Computed values

methylated amorphous SiO2 as a model for SiOCH, with 2.8 Si–CH3 nm⁻² and 1.4 OH nm⁻², reaction O-H* + Ru(PhEt)(Et-chd) → O-Ru(PhEt)(Et-chd·H)* (Ru(PhEt)(Et-chd) = (1-ethyl-1,4-cyclohexadiene)(ethylbenzene)ruthenium) at a full inhibitor layer of acetic acid (bound by AcOH + OH* → C2H3O2* + H2O; 0.7 per nm²), 10 Pa gas pressure, 1.45 nm² cell by transition-state theory on r²SCAN+rVV10 (remark: not checked against measurements; crowded by its periodic images; one patch of a glass that a learned potential made; the slab may have a lower form; with estimated vibrations) -> Arrhenius activation energy of the reaction from the adsorbed state (250 °C) 1.88 eV, log10 of the prefactor of the reaction from the adsorbed state in s⁻¹ (250 °C) 12.6, log10 of the rate constant of the reaction from the adsorbed state in s⁻¹ (250 °C) -5.5, log10 of the forward rate per site in s⁻¹, ignoring the reverse reaction (250 °C) -14.0
amorphous Si3N4, surface groups: 4.3 NH2/nm² + 4.3 NH/nm², reaction N-H* + HfCl4 → N-HfCl3* + HCl at a full inhibitor layer of acetic acid (bound by AcOH + NH2* → C2H3O2* + NH3; 4.3 per nm²), 10 Pa gas pressure, 1.16 nm² cell by transition-state theory on ωB97M-V//r²SCAN+rVV10 (remark: not checked against measurements; its edge-sharing tetrahedra may be unusually reactive; one patch of a glass that a learned potential made; the slab has a lower form; with estimated vibrations) -> Arrhenius activation energy of the reaction from the adsorbed state (250 °C) 2.25 eV, log10 of the rate constant of the reaction from the adsorbed state in s⁻¹ (250 °C) -8.5, log10 of the reverse rate constant in s⁻¹ (250 °C) 12.1, log10 of the reaction probability per collision (250 °C) -7.4
bare Mo(110) slab, reaction Hf(NMe2)4 → C8H23HfN4* + H* (by C-H scission; Hf(NMe2)4 = tetrakis(dimethylamido)hafnium) at a full inhibitor layer of 3-hexyne (bound by hexyne → C6H9* + ½ H2; 3.3 per nm²), less one molecule per cell,, 10 Pa gas pressure, 1.54 nm² cell by transition-state theory on r²SCAN+rVV10 (remark: not checked against measurements; with estimated vibrations) -> Arrhenius activation energy of the reaction from the adsorbed state (250 °C) 0.43 eV, log10 of the prefactor of the reaction from the adsorbed state in s⁻¹ (250 °C) 9.1, log10 of the rate constant of the reaction from the adsorbed state in s⁻¹ (250 °C) 5.0, log10 of the reverse rate constant in s⁻¹ (250 °C) 3.6, log10 of the reaction probability per collision (250 °C) -6.7
amorphous TiO2 with 4.1 OH per nm², reaction O-H* + Ti(NMe2)4 → O-Ti(NMe2)3* + HNMe2 (Ti(NMe2)4 = tetrakis(dimethylamido)titanium) at a full inhibitor layer of bis(dimethylamino)dimethylsilane (bound by SiMe2(NMe2)2 + H* → SiC4H12N* + C2H7N; 2.0 per nm²), less one molecule per cell,, 1.46 nm² cell, gas at 10 Pa by transition-state theory on r²SCAN+rVV10 (remark: not checked against measurements; an unconfirmed saddle; one patch of a glass that a learned potential made; with estimated vibrations) -> Arrhenius activation energy of the reaction from the adsorbed state (250 °C) 0.83 eV, log10 of the prefactor of the reaction from the adsorbed state in s⁻¹ (250 °C) 13.1, log10 of the rate constant of the reaction from the adsorbed state in s⁻¹ (250 °C) 5.1, log10 of the reverse rate constant in s⁻¹ (250 °C) 3.4, log10 of the reaction probability per collision (250 °C) -5.6
bare W(110) slab, reaction HfCl4 → HfCl3* + Cl* at a full inhibitor layer of HCOOH (bound by HCOOH → CHO2* + ½ H2; 7.4 per nm²), 10 Pa gas pressure, 1.48 nm² cell by transition-state theory on rev-vdW-DF2//r²SCAN+rVV10 (remark: not checked against measurements; the inhibitors move aside, over an unknown barrier; with estimated vibrations) -> Arrhenius activation energy of the reaction from the adsorbed state (250 °C) 1.33 eV, log10 of the rate constant of the reaction from the adsorbed state in s⁻¹ (250 °C) 0.3, log10 of the reverse rate constant in s⁻¹ (250 °C) 6.0, log10 of the forward rate per site in s⁻¹, ignoring the reverse reaction (250 °C) -0.8
bare TiN(100), reaction MoCl5 → MoCl4* + Cl* at a full inhibitor layer of butylphosphonic acid (bound by BuPO3H2 → PC4H10O3* + ½ H2; 5.6 per nm²), less one molecule per cell,, 1.78 nm² cell, gas at 10 Pa by transition-state theory on rev-vdW-DF2//r²SCAN+rVV10 (remark: not checked against measurements; an unconfirmed saddle; each molecule is taken to wait as the bound ion; the adsorbed precursor is ionized, so this holds only at about one per cell; with estimated vibrations) -> Arrhenius activation energy of the reaction from the adsorbed state (400 °C) 0.88 eV, log10 of the rate constant of the reaction from the adsorbed state in s⁻¹ (400 °C) 4.2, log10 of the forward rate per site in s⁻¹, ignoring the reverse reaction (400 °C) -0.2
bare Ru(0001), reaction Ru(chd)(CO)3 → Ru(chd)(CO)2* + CO* (Ru(chd)(CO)3 = tricarbonyl(1,3-cyclohexadiene)ruthenium) at a full inhibitor layer of butanal (bound by butanal → C4H7O* + ½ H2; 3.8 per nm²), 1.57 nm² cell, gas at 10 Pa by transition-state theory on optB88-vdW//r²SCAN+rVV10 (remark: not checked against measurements; an unconfirmed saddle; with estimated vibrations) -> Arrhenius activation energy of the reaction from the adsorbed state (250 °C) 1.18 eV, log10 of the rate constant of the reaction from the adsorbed state in s⁻¹ (250 °C) -1.1, log10 of the reaction probability per collision (250 °C) -12.0
a-Al2O3 (7.2 OH/nm²), reaction O-H* + MoO2Cl2 → O-MoO2Cl* + HCl at a full inhibitor layer of chlorotrimethylsilane (bound by SiMe3Cl + H* → SiC3H9* + HCl; 2.7 per nm²), 10 Pa gas pressure, 1.11 nm² cell by transition-state theory on optB88-vdW//r²SCAN+rVV10 (remark: not checked against measurements; one patch of a glass that a learned potential made; the slab has a lower form; with estimated vibrations) -> Arrhenius activation energy of the reaction from the adsorbed state (400 °C) 0.85 eV, log10 of the rate constant of the reaction from the adsorbed state in s⁻¹ (400 °C) 6.8, log10 of the reverse rate constant in s⁻¹ (400 °C) 8.6, log10 of the reaction probability per collision (400 °C) -6.3
bare Cu(111) slab, reaction Mo(NMe2)4 → C8H23MoN4* + H* (by C-H scission; Mo(NMe2)4 = tetrakis(dimethylamido)molybdenum), 10 Pa gas pressure, 0.88 nm² cell by transition-state theory on r²SCAN+rVV10 (remark: this method missed its lab check on sticking probabilities; crowded by its periodic images; with estimated vibrations) -> Arrhenius activation energy of the reaction from the adsorbed state (250 °C) 0.63 eV, log10 of the prefactor of the reaction from the adsorbed state in s⁻¹ (250 °C) 13.8, log10 of the rate constant of the reaction from the adsorbed state in s⁻¹ (250 °C) 7.7, log10 of the reverse rate constant in s⁻¹ (250 °C) 8.4, log10 of the reaction probability per collision (250 °C) 0.0
amorphous HfO2 with 6.7 OH per nm², reaction O-H* + MoCl5 → O-MoCl4* + HCl at a full inhibitor layer of butylphosphonic acid (bound by BuPO3H2 + OH* → PC4H10O3* + H2O; 3.3 per nm²), less one molecule per cell,, 1.19 nm² cell, gas at 10 Pa by transition-state theory on optB88-vdW//r²SCAN+rVV10 (remark: not checked against measurements; from a constrained structure, not a true saddle; one patch of a glass that a learned potential made; with estimated vibrations) -> Arrhenius activation energy of the reaction from the adsorbed state (400 °C) 0.57 eV, log10 of the rate constant of the reaction from the adsorbed state in s⁻¹ (400 °C) 8.9, log10 of the reaction probability per collision (400 °C) -0.1
clean (001) surface of C54-type TiSi2, reaction [C2H6N]* + HfCl4 → Cl* + [C2H6N]HfCl3 at a full inhibitor layer of (dimethylamino)trimethylsilane (bound by SiMe3(NMe2) → SiC3H9* + C2H6N*; 1.3 per nm²), 10 Pa gas pressure, 1.57 nm² cell by transition-state theory on optB88-vdW//r²SCAN+rVV10 (remark: not checked against measurements; from a constrained structure, not a true saddle; the slab has a lower form; the top may be a constrained point on the way into the layer; with estimated vibrations) -> Arrhenius activation energy of the reaction from the adsorbed state (250 °C) 0.07 eV, log10 of the rate constant of the reaction from the adsorbed state in s⁻¹ (250 °C) 12.8, log10 of the reaction probability per collision (250 °C) -0.1
bare Pt(111) slab, reaction Ru(chd)(CO)3 → C9H7O3Ru* + H* (by C-H scission; Ru(chd)(CO)3 = tricarbonyl(1,3-cyclohexadiene)ruthenium), 10 Pa gas pressure, 1.07 nm² cell by transition-state theory on rev-vdW-DF2//r²SCAN+rVV10 (remark: this method missed its lab check on sticking probabilities; its electronic state is in doubt; the adsorbed molecule has a nearly broken bond; with estimated vibrations) -> Arrhenius activation energy of the reaction from the adsorbed state (250 °C) 0.60 eV, log10 of the rate constant of the reaction from the adsorbed state in s⁻¹ (250 °C) 7.3
hydroxylated m-ZrO2(-111) with 4.5 bridging OH/nm², reaction O-H* + Hf(NMe2)4 → O-Hf(NMe2)3* + HNMe2 (Hf(NMe2)4 = tetrakis(dimethylamido)hafnium) at a full inhibitor layer of (dimethylamino)trimethylsilane (bound by SiMe3(NMe2) + H* → SiC3H9* + C2H7N; 3.0 per nm²), less one molecule per cell,, 10 Pa gas pressure, 1.33 nm² cell by transition-state theory on ωB97M-V//r²SCAN+rVV10 (remark: not checked against measurements; with estimated vibrations) -> Arrhenius activation energy of the reaction from the adsorbed state (250 °C) 0.55 eV, log10 of the rate constant of the reaction from the adsorbed state in s⁻¹ (250 °C) 7.8, log10 of the reverse rate constant in s⁻¹ (250 °C) 7.8, log10 of the reaction probability per collision (250 °C) -5.5